HSE06-D3(BJ)//r2SCAN+rVV10 run on Si(100)-(2×1), with one H on each dimer atom, etch step (*Si)2(*SiH)Si• + C2F6(g) → (*Si)2(*SiH)SiF + CF3(CF2)(g) (the dangling bond taking F from C2F6), 1.18 nm² cell (remark: this method missed its lab check on barriers; semilocal DFT tends to lower or remove radicals' barriers) finished: Ea (from the adsorbed state) = 1.39 eV, barrier height relative to the separated reactants = 1.18 eV, backward barrier from the surface-bound products = 1.75 eV, ΔE_overall (maximum of later-state minus earlier-state energy, incl. desorption) = 1.39 eV
HSE06-D3(BJ)//r2SCAN+rVV10 with a ωB97M-V cluster correction run on α-cristobalite SiO2(101) with 4.9 single silanols per nm², reaction O-Y(C5H5)2* + H2O → O-Y(C5H5)(OH)* + CpH (co-reactant's ligand exchange; following O-H* + YCp3 → O-Y(C5H5)2* + CpH; the grafted Y is bonded to one O and one OH of the surface), 1.63 nm² cell (remark: r2SCAN+rVV10 missed its lab check on barriers) finished: activation energy Ea measured from the adsorbed state = 1.28 eV, ETS relative to the separated reactants = 0.26 eV, backward activation energy from the adsorbed product complex = 0.49 eV
HSE06-D3(BJ)//r2SCAN+rVV10 with a ωB97M-V cluster correction run on Ge(110) surface with each topmost Ge atom bonded to one H atom, etch step Br2(g) → Br (on a further Ge and a further Ge) + Br (on a further H), with the surface's Ge-Ge and Ge-H parted, which frees HBr (the first reaction of Br2 near the Ge-Ge back bond of (*Ge)(*GeH)2GeH), in-plane cell area of 1.36 nm² (remark: r2SCAN+rVV10 missed its lab check on barriers; another bond may react more easily) finished: Ea (from the adsorbed state) = 1.09 eV, barrier height relative to the separated reactants = 0.96 eV, back-reaction barrier = 1.39 eV